Computed values

- Zr-Pd-Al compound Zr$_2$PdAl$_2$ (space group P4/mbm): DFT-LDA (remark: doubtful: it includes the strain energy of another functional's geometry) energy of formation -0.63 eV per atom
- SrBaNI (space group P6$_3$mc): DFT (PBEsol) energy of formation -1.24 eV per atom
- Mg$_2$Hf$_4$CN (space group P$\bar{3}$m1): mBEEF energy of formation -0.72 eV per atom
- Li$_2$HfO$_3$ (lithium hafnium oxide) (space group C2/m): r2SCAN+D3(BJ)-ATM energy of formation -3.01 eV per atom [lab value: Li2HfO3 (monoclinic, C2/c): formation enthalpy = -1774 kJ/mol (298 K)]